First-principles data

| Formula | Space group | System | Theory | Remark | Density of states within about 0.4 eV of the Fermi energy [states/eV per atom] |
|---|---|---|---|---|---|
| NbO$_{2}$ | #12 | +1.5% isotropic strain within the (001) plane | WC | doubtful: the average over energy may be far from the value at the Fermi level itself, and can even change the other way | 0.333 |